Compound	Space group	Case	Method	Remark	Result
zinc-blende ZnS	-	under uniaxial strain of -2% in the [001] direction	vdW-DF3-opt1	-	energy relative to the unstrained cell 1.540 meV/atom; uniaxial stress, positive in tension -1.073 GPa
trigonal O6RuSrTe	P312	under uniaxial strain of -1.6% in the [0001] direction	MACE-MPA-0+D3(BJ) (machine-learned potential)	-	energy relative to the unstrained cell 0.892 meV/atom; uniaxial stress, positive in tension -1.242 GPa
monoclinic hafnium zirconium tin sulfide (HfZrSnS6)	Cm	-1% biaxial strain parallel to (001)	vdW-DF3-opt1	-	energy relative to the unstrained cell 2.213 meV/atom; mean in-plane stress, positive in tension -1.572 GPa
tetragonal Al3As2P	I-4m2	+1% biaxial strain parallel to (001)	TPSS	-	energy relative to the unstrained cell 1.543 meV/atom; mean in-plane stress, positive in tension 1.124 GPa
zinc-blende BeSe	F-43m	+1.2% biaxial strain in the (111) plane	LAK	-	energy relative to the unstrained cell 2.951 meV/atom; mean in-plane stress, positive in tension 2.213 GPa
tetragonal As2AuIn3Te2	P-4m2	+2.25% shear deformation between [110] and [001]	LDA	-	energy relative to the unstrained cell 1.276 meV/atom; shear stress 0.603 GPa
tetragonal intermetallic Sc3CoIn2	P4/mmm	+2.4% biaxial strain parallel to (110)	LDA	doubtful	energy relative to the unstrained cell 10.00 meV/atom
triclinic As2Ba3N8O6P4	P-1	under uniaxial strain of +2.4% in the [001] direction	TM	-	energy relative to the unstrained cell 3.637 meV/atom; uniaxial stress, positive in tension 3.762 GPa